| crystal | case | theory | remark | transition-state energy (relative to the separated reactants) [eV] | activation barrier (from the adsorbed state) [eV] | reaction energy (from the separated reactants to the adsorbed products) [eV] | reaction energy (from the separated reactants to the separated products) [eV] |
|---|---|---|---|---|---|---|---|
| amorphous Al2O3 surface with an OH density of 7.2 nm⁻² | reaction O-H* + MoO2Cl2 → O-MoO2Cl* + HCl at a full inhibitor layer of trimethoxy(phenyl)silane (bound by SiPh(OMe)3 + H* → SiC8H11O2* + CH4O; 1.8 per nm²), 1.11 nm² cell | HSE06-D3(BJ)//r2SCAN+rVV10 | not checked against measurements; one patch of a glass that a learned potential made; the slab has a lower form | -0.01 | 0.91 | -0.06 | -0.58 |